Computed values

ordered Cd0.5Zn0.5S in P-4m2 by PBEsol => bulk modulus 69 GPa
hafnium zirconium nitride (HfZr2N3) in I4/mmm by PET-OMat-S (machine-learned potential) => bulk modulus 240 GPa
NiAs-type NiS by PET-OMAD-S (machine-learned potential) => bulk modulus 145 GPa; vs expt.: bulk modulus 156 GPa (NiAs type, isothermal, powder XRD)
TiSiC2 in P-4m2, -1.6% biaxial strain in the (110) plane by PBEsol => bulk modulus 197 GPa